Computed values

Crystal	Case	Theory	Remark	¹⁷O quadrupole coupling constant (C_Q) [MHz]
amorphous phase of InGaZnO$_{4}$ (270 K/ps quench)	O atom (bonded to 1 In, 1 Ga and 1 Zn; 2.72 Å from the defect) at an O vacancy (charge +2; the missing O was bonded to 2 In and 2 Zn; nearest metals In at 2.4 Å, Zn at 2.4 Å, In at 2.4 Å, Zn at 2.5 Å and Zn at 3.2 Å)	HSE06 on r²SCAN geometries	such values missed their lab check; a learned potential made the glass	4.87